DFT results

Cl on Te's site next to P on Te's site in ZnTe (space group F-43m) was studied in HSE06 (remark: the host may rearrange around Cl_Te–P_Te(-2)), where its transition level above valence band (0/-2) equals 2.07 eV and its transition level below conduction band (0/-2) equals 0.16 eV.
Within HSE06, a substitutional Pd atom in cubic diamond (carbon) is found to have a transition level above valence band (-1/-2) of 4.94 eV and a transition level below conduction band (-1/-2) of 0.36 eV.